With DFT-PBEsol, we obtain for an ilmenite-type NiTiO3(0001) slab (4.5-Å-thick slab) (remark: doubtful) a maximum local spin moment of 1.469 μ_B.
With DFT-PBE, we obtain for Cs2MnH5F [I4mm] a maximum local spin moment of 3.315 μ_B.
Calculations on Co2Ta3Nb3S12 [No. 150] with PET-OMat-S (machine-learned potential) yield a modulus of rigidity (Hill average) of 63.64 GPa, a VRH Young's modulus of 150.7 GPa, a frequency of the highest optical mode at Γ in the computed cell of 394.7 1/cm and a formation energy referenced to the P6322 phases of CoTa3S6 and CoNb3S6 of -1.493 meV per atom.
With PET-OMAD-S+D3(BJ) (machine-learned potential), we obtain for HfZrSi2Se2 [Imma] a volume per atom of 17 Å^3/atom.
With DFT-PBEsol, we obtain for neutral Vac_Li (site 2 of 2) in Li2InAlS4 [No. 82] (32-atom simulation cell) a mean outward relaxation of the nearest neighbours around the defect of -0.051 Å and a largest displacement of a host atom of 0.055 Å.
Calculations on a (0001) thin film of RuIr (film thickness ca. 9 Å, {0001} surface in the underlying hexagonal setting, Co substitution at the outermost Ir positions) with DFT-PBEsol yield a density of states N(E) averaged over approximately EF ± 0.2 eV of 1.331 states/eV per atom, a degree of spin polarisation around EF of -33.42 % and a maximum local spin moment of 1.611 μ_B.
Calculations on Mo2SSe3 [P3m1] (under -1% of biaxial strain in the (0001) plane) with DFT (LDA) yield a theoretical largest gap near EF of 0.649 eV and a theoretical HOMO-LUMO energy gap ΔEHL of 0.649 eV.
With DFT (LDA), we obtain for ordered NbAs0.25P0.75 [No. 8] (in-plane biaxial strain of +1%, (001)-oriented, i.e. {101} in the tetragonal setting) a density of states N(E) averaged over approximately EF ± 0.4 eV of 0.264 states/eV per atom.
With WC, we obtain for the (001) surface of Ta2C [Pbcn] (10.7 Å film) a density of states N(E) averaged over approximately EF ± 0.2 eV of 0.490 states/eV per atom.
With DFT-PBEsol, we obtain for LaPrZn6Si4 [No. 191] a ΔEf of -0.2 eV atom⁻¹.
With PET-OMat-S (machine-learned potential), we obtain for the (100) surface of IrGa3 [P42/mnm] (9.7 Å film) a γ_surf of 1.3 J m-2.
Calculations on InAlPAs [No. 156] with DFT-PBEsol yield a volume per atom of 24 Å^3/atom.